First-principles data

## the gas-phase insertion NiCl2 + SiF2 → Ni(SiClF2)Cl
PW6B95-D3(BJ)//ωB97X-D3(BJ) results
remark: the same calculation in ωB97M-V missed its lab check on activation energies
enthalpy change from the isolated reactants to the transition state of step 2 of 2 on the S = 1 surface at 298 K: -97.6 kJ/mol

## Au (gold) (No. 225), substrate-free layer, 0.71 nm thick, parallel to the (111) plane, thickness: 3 atomic layers, top-side adsorbate: ordered F at 6.8 atoms/nm², temperature: 300 K, transport direction: [10-1]
PBEsol + non-self-consistent spin-orbit coupling on rescaled r²SCAN geometries results
remark: not checked against measurements
Sharvin conductance per width GSh/W at a Fermi-level offset of -0.2 eV: 5.29 G₀/nm
Sharvin conductance per width GSh/W at a Fermi-level offset of -0.1 eV: 5.46 G₀/nm
Sharvin conductance per width GSh/W at a Fermi-level offset of +0.1 eV: 5.70 G₀/nm
Sharvin conductance per width GSh/W at a Fermi-level offset of +0.2 eV: 5.79 G₀/nm

## amorphous In2O3 (a-In2O3), O atom (bonded to 4 In; 2.87 Å from the defect) at an O vacancy (charge +2; the missing O was bonded to 4 In; nearest metals In at 2.1 Å, In at 2.3 Å, In at 2.6 Å, In at 2.7 Å and In at 3.3 Å)
HSE06 on r²SCAN geometries results
remark: such values missed their lab check; a learned potential made the glass
¹⁷O C_Q: 2.79 MHz

## bond scission in adsorbed CH2CHCH yielding CHCHCH* + H* on the Ni/Si termination of NiSi(010) (Miller indices for b < a < c)
rev-vdW-DF2 results
remark: not checked against measurements
reaction energy E_rxn, non-interacting separate adsorbates: 0.12 eV

## wurtzite gallium nitride, Mg_Ga–Fe_Ga pair, charge 0, Cs symmetry, local vibrational mode: the 3rd highest of 3, in a phonon gap
DFT (r2SCAN) results
remark: its lab check passed, but had no case like this
vibrational frequency in the harmonic approximation: 362 cm^-1
harmonic vibrational wavenumber after ²⁴Mg → ²⁶Mg substitution of the defect Mg atom: 358 cm^-1

## a-GaZnO (Ga:Zn = 1:2), O atom (bonded to 1 Ga and 2 Zn; to 2 Ga and 2 Zn without the defect; 2.06 Å from the defect) at an O vacancy holding one H (charge +1; as H on metal; the missing O was bonded to 1 Ga and 3 Zn; nearest metals Ga at 1.8 Å, Zn at 2.3 Å, Zn at 2.4 Å, Zn at 2.5 Å and Zn at 3.6 Å)
LAK on r²SCAN geometries results
remark: such values missed their lab check; a learned potential made the glass
¹⁷O C_Q: 4.95 MHz

## O(2×2)/Ru(0001) surface with hcp-site O at 1/4 ML coverage, Cl atom (bonded to Ga, and to Ru of the surface) of intact adsorbed GaCl3, areal coverage of 0.99 per square nanometer
RPBE ΔSCF on r²SCAN+rVV10 geometries results
remark: its lab check passed, but had no case like this; at best metastable, as a reacted form is lower
Cl 2p3/2 core-level binding energy (CLBE, Fermi-level reference, aligned to one measured peak): 198.81 eV

## 4H-SiC (P63mc), Pt on Si's site, 4H polytype, charge -1, spin 3/2, on the hexagonal site of Si, about C3v symmetry, nucleus: Si with 4 C at 1.87 to 1.89 Å, 6.19 Å from the atom with the most spin, mean of 3 alike
r²SCAN on HSE06 geometries results
integrated spin magnetization in the atom's Voronoi volume: 0.004 electrons

## monoclinic hafnium oxide (No. 14), V_O–Y_Hf pair, defect charge +1, O site with CN = 3, host d(O–Hf) = 2.04–2.14 Å
DFT (r2SCAN) results
remark: such values missed their lab check, which had only other elements; the frozen core may make Hf's shifts 10 to 20% too large
initial-state Hf 4f core-level binding energy shift relative to the pristine crystal for an atom 2.8 Å from the defect center: 0.20 eV
initial-state Hf 4f core-level binding energy shift relative to the pristine crystal for an atom 3.2 Å from the defect center: 0.40 eV
initial-state Hf 4f core-level binding energy shift relative to the pristine crystal for an atom 4.4 Å from the defect center: 0.07 eV
initial-state Hf 4f core-level binding energy shift relative to the pristine crystal for an atom 5.2 Å from the defect center: 0.44 eV

## β-Si3N4(0001) with 6.0 NH2 and 6.0 NH per nm², reaction Co(CO)3(NO) → Co(CO)2(NO)* + CO (neutral ligand's displacement), 1.50 nm² cell
transition-state theory on HSE06-D3(BJ)//r²SCAN+rVV10 results
remark: not checked against measurements; a higher saddle may lie on the way; its electronic state is in doubt
log10 k (s⁻¹) for barrier crossing from the adsorbed state, 300 °C: 3.9
log10 k (s⁻¹) for barrier crossing from the adsorbed state, 400 °C: 5.2

## OsAl (No. 221), W_Al defect
PBEsol on r²SCAN geometries results
remark: not checked against measurements
defect formation energy of dissolved W, chemical potentials fixed by bulk W and bulk Al: 0.17 eV

## a-InGaZnO (In:Ga:Zn = 3:2:1), O atom (neighbours Ga at 1.92 Å (which has 4 O), Ga at 1.96 Å (4 O), Ga at 1.97 Å (4 O), In at 2.45 Å (6 O); 2.22 Å from the defect) at an O vacancy (charge +2; the missing O was bonded to 1 In and 2 Ga; nearest metals Ga at 1.9 Å, Ga at 2.1 Å, In at 2.1 Å, In at 3.3 Å and Ga at 3.5 Å)
r²SCAN ΔSCF results
remark: not checked against measurements; a learned potential made the glass; includes a lasting rearrangement of the glass; without the cell's charged background, about 0.2 eV higher per unit of positive charge
ΔEB(O 1s) with respect to the pristine-film O average: 1.46 eV